| formula | space group | case | functional | result |
|---|---|---|---|---|
| ordered NaCl0.6I0.4 | C2/m | (100) slab, slab thickness = 12.3 Å | PBE | CBM depth below vacuum 2.96 eV |
| Li7Sn2 | Cmmm | In_{Sn} (next to 14 Li), 1 out of 8 | MACE-MPA-0 (machine-learned potential) | substitutional energy 0.81 eV |